| crystal | space group | theory | conduction-band effective mass [mₑ] |
|---|---|---|---|
| orthorhombic BeFr<sub>2</sub>H<sub>4</sub> | Pnma | r2SCAN | 0.72 |